HfO₆SiSn (P2) was studied in DFT-PBEsol, where its ΔEf equals -2.50 eV per atom.

chalcopyrite copper indium disulfide(110) (7.9 Å thick) was studied in DFT-PBEsol, where its electron affinity equals 4.51 eV. Experiment gives CuInS2 (chalcopyrite, I-42d) an electron affinity of 4.04 eV.

Co₃MoNiV (C2) was studied in revPBE, where its magnetization M equals 0.38 μ_B/atom.

An atomically thin sheet of Se₄SnZr (C2/m) (N = 4 layers) was studied in PBE+D3(BJ), where its density of states N(E) averaged over approximately EF ± 0.2 eV equals 0.256 states/eV per atom.

Within DFT-PBEsol, Cs₂H₆Pt(110) (Fm-3m) (6.3 Å thick) is found to have an electron affinity of 1.15 eV.

Within DFT-PBE, barium at the lanthanum position (site 4 of 5) in La₅O₉Y (P3m1) (1 out of 15) (remark: doubtful: the moment doesn't fit the electron count, so bands are partly filled on this k-mesh) is found to have a computed largest Eg near the Fermi energy of 3.979 eV and a computed HOMO-LUMO gap of 0.000 eV.

N₅Sc₃Y₂(110) (I4/mmm) (7.1 Å thick) was studied in r²SCAN+D3(BJ)-ATM, where its electron affinity equals 2.75 eV.

As₂B₃Sb(11-20) (P3m1) (3.5 Å thick) was studied in DFT-PBEsol, where its electron affinity equals 4.20 eV.

Within DFT (LDA), AsGa₃P₂(11-20) (P3m1) (5.8 Å thick) (remark: doubtful: it includes the strain energy of another functional's geometry) is found to have a surface energy per unit area of 0.95 J/m^2.

A neutral missing aluminum atom in AlGaO₃ (R3c) (40-atom cell, chemical potentials of the pure elements) was studied in DFT-PBEsol, where its E_f equals 12.38 eV.

Within DFT (r2SCAN), NbTa₅(100) (P2/m) (5.7 Å thick) (remark: doubtful: it includes the strain energy of another functional's geometry) is found to have a surface energy per unit area of 2.88 J/m^2.

A neutral Ga vacancy in CaGa2 (P63/mmc) (24-atom cell) was studied in DFT-PBE, where its density of states N(E) averaged over approximately EF ± 0.4 eV equals 0.312 states/eV per atom.

gamma-cuprous chloride(110) (7.5 Å thick) was studied in r²SCAN+D3(BJ), where its computed minimum direct band gap equals 1.982 eV. In experiments on bulk CuCl (F-43m), the band gap is 3.4 eV (direct).

A neutral sulfur-on-selenium antisite defect in a sheet of HfSSe (supercell size: 36 atoms) was studied in DFT (LDA), where its ionisation energy equals 6.06 eV.

Within MACE-MPA-0 (machine-learned potential), L12 PdPt₃ is found to have a transverse elastic wave velocity in the polycrystal of 1.764 km s⁻¹ and a Debye temperature from elastic constants of 237.7 K.

Within DFT-PBEsol, lead at the zinc position in AsNaZn (P4/nmm) (1 out of 8) (remark: doubtful) is found to have a net spin magnetisation per cell of 0.102 Bohr magnetons and a maximum spin magnetic moment on a single atom of 0.013 Bohr magnetons.

Al₄InSb₅(100) (Imm2) (8.9 Å thick) was studied in vdW-DF-cx, where its electron affinity equals 3.87 eV.

Within DFT (r2SCAN), WO3 (Im-3) is found to have a computed largest Eg near the Fermi energy of 0.877 eV and a computed HOMO-LUMO gap of 0.877 eV. In the lab, WO3 (phase not stated) shows a band gap of 2.8 eV (indirect, approximate).

Within hybrid DFT (HSE06), a neutral missing oxygen atom in AlInO₃ (R3c) (supercell size: 40 atoms) is found to have a computed largest Eg near the Fermi energy of 2.612 eV and a computed HOMO-LUMO gap of 2.612 eV.

Within DFT-PBE, indium(III) antimonide-I(110) (9.4 Å thick) is found to have an ionisation energy of 4.57 eV. Measurements on it find an ionisation energy of 4.84 eV (single crystal, (110) face, 1x1 surface).

A neutral missing oxygen atom (site 3 of 3) in AgAl₃Li₂O₆ (C2/m) (36-atom cell, chemical potentials of the pure elements) was studied in DFT-PBE, where its E_f equals 6.54 eV.

Within RPBE, AlAs₂In₃P₂ (P1) (remark: doubtful: it includes the strain energy of another functional's geometry) is found to have an enthalpy of mixing ΔH_mix from the Cm end members In₂PAs and Al₂PAs of 9.442 meV/atom.

Within DFT (LDA), SSe₆Sn₄Te (Cm) is found to have an enthalpy of mixing ΔH_mix from the C2/m end members Sn₂SSe₃ and Sn₂TeSe₃ of 9.044 meV/atom.

Within rev-vdW-DF2, a sheet of orthorhombic PdS2 (Pbca) (1 layer) is found to have a cleaving energy of 0.42 J/m^2.